DFT results

Q: What does DFT-PBEsol give for antipolar orthorhombic Pbca ZrO2 (coherent with the (101) plane of the polar phase at +1% biaxial strain, in its own most stable orientation) (remark: not checked against measurements)?
A: The calculated energy gap is 3.75 eV.

Task: estimate the HSE06 on r2SCAN+rVV10 geometries result for wurtzite-structure ZnO containing 16.7 at.% sodium and 16.7 at.% boron relative to total cations (fully relaxed, one Zn32Na8B8O48 SQS, lowest unconstrained polarization switching pathway found for 48 f.u.).
Answer: calculated energy gap (at the transition state) 2.83 eV